DFT results

## kyawthuite (BiSbO4) (C2/c), neutral Sb-on-Bi antisite, 36-atom cell, from the pure elements
DFT (PBEsol) results
energy of formation: -0.06 eV

## ordered Hf$_{0.5}$Ti$_{0.5}$B$_2$ (P6/mmm), neutral V$_{\mathrm{Ti}}$, 24-atom cell, from the pure elements
PET-OMAD-S (machine-learned potential) results
energy of formation: 5.32 eV

## alpha-LiAlO2 (R-3m), neutral Al vacancy, 28-atom cell, from the pure elements
PBE+D3 results
remark: doubtful: it includes the strain energy of another functional's geometry
energy of formation: 11.64 eV

## Cs$_2$SrV$_4$O$_{12}$ (P4/mmm), neutral Vac$_{\mathrm{Cs}}$, 38-atom cell, from the pure elements
LAK results
remark: doubtful: it includes the strain energy of another functional's geometry
energy of formation: 6.10 eV

## germanium triphosphide (R-3m), neutral V$_{\mathrm{Ge}}$, 32-atom cell, Ge-rich
DFT (PBEsol) results
energy of formation: 1.29 eV

## ordered Mg$_{0.6}$Zn$_{0.4}$O (R-3m), neutral Zn$_{\mathrm{Mg}}$ (site 1 of 2), 40-atom cell, from the pure elements
DFT (PBEsol) results
energy of formation: 2.89 eV

## AlB2-type tantalum diboride, neutral O$_{\mathrm{i}}$, 24-atom cell, B-rich
DFT (r2SCAN) results
remark: doubtful
energy of formation: 2.40 eV

## SnGeSi$_{10}$ (Cm), neutral V$_{\mathrm{Si}}$ (site 2 of 10), 36-atom cell, from the pure elements
vdW-DF-cx results
remark: doubtful: it includes the strain energy of another functional's geometry
energy of formation: 1.15 eV